Computed values

Crystal & Symmetry & System & Method & Result & measured \\
\hline
ScNi₄Sn & F4̄3m & (211) surface, treated as non-magnetic & r2SCAN & specific surface energy 1.82 J m⁻² & - \\
GeI₂Cl & C2/m & (100) surface & r²SCAN+rVV10 & specific surface energy 0.11 J m⁻² & - \\
Nb5GaSn2 & I4/mcm & (001) surface & r²SCAN+rVV10 & specific surface energy 2.15 J m⁻² & - \\
In₃₁GaN₃₂ & Pm3̄m & - & r²SCANh & volume per atom 12.4 Å3/atom & - \\
Ag16ScGa7Al8S32 & I-4 & - & r²SCANh & net spin moment 0.00 μB per atom & - \\
MgZr₈ & I4/mmm & (110) surface & r2SCAN & specific surface energy 1.44 J m⁻² & - \\
Cd4ZnSe5 & R3m & (11-20) surface & r²SCAN+rVV10 & specific surface energy 0.45 J m⁻² & - \\
LaTa₇O₁₉ & P6̄c2 & Ga interstitial (Gaᵢ) & the study of a defect (r²SCAN, against HSE06's band edges) & ΔHf of the defect at EF = E_VBM + Eg/2 in its most favorable growth limit -1.91 eV; interstitial formation energy at mid-gap (elemental reference) -1.91 eV & - \\
CaCuGe2O6 & C2/c & (22-1) surface & r2SCAN & specific surface energy 0.94 J m⁻² & - \\
rock-salt LaBi & - & (001) surface & r2SCAN & vacuum work function 3.77 eV & - \\
Na12Co4(CO3)4(PO4)3(SO4) & Cm & - & r²SCAN+U & G-modulus 20 GPa; Young's modulus 55 GPa & - \\
wurtzite MgTe & - & - & r²SCAN+rVV10 & ΔEf -1.03 eV per atom & formation enthalpy = -209.3 kJ/mol (wurtzite, 298 K) \\